Simulation summary

Mg<sub>2</sub>CdZn<sub>2</sub>Te<sub>5</sub> (magnesium cadmium zinc telluride) (Imm2, orthorhombic) by DFT-HSE06 → calculated smallest direct gap 2.233 eV
barium carbonate (R3m, rhombohedral), (11-20) surface plane, 10.8 Å thick film by HSE06@PBE → calculated smallest direct gap 5.635 eV
NbBiTe4 (Imma), (110) facet, 5.7-Å-thick slab by MS2 (remark: doubtful: the gap is so narrow that the bands may be crossed or inverted) → calculated smallest direct gap 0.058 eV
In<sub>3</sub>Se<sub>2</sub>S (Cm, monoclinic), freestanding sheet, 2-layer stack by PBE+D3(BJ) → calculated smallest direct gap 1.245 eV
α-bismuth oxide, (1 0 0) surface plane, 10.8 Å thick film by PBE+D3 → calculated smallest direct gap 2.675 eV; vs experiment: bulk Bi2O3 (β, tetragonal, P-421c): band gap 2.58 eV
gallium(II) sulfide (P-6m2, hexagonal), freestanding sheet, 2-layer stack by HSE06@PBE → calculated smallest direct gap 3.202 eV; vs experiment: bulk GaS (hexagonal, P63/mmc): smallest direct gap 3.05 eV
2H epsilon-gallium selenide, freestanding sheet, 4-layer stack by HSE06@PBE → calculated smallest direct gap 1.826 eV; vs experiment: bulk GaSe (ε, P-6m2): smallest direct gap 2.03 eV (single crystal, optical absorption)
Mo<sub>3</sub>S<sub>4</sub>SeTe (Cm, monoclinic), freestanding sheet, 2-layer stack by r²SCAN+rVV10 → calculated smallest direct gap 1.181 eV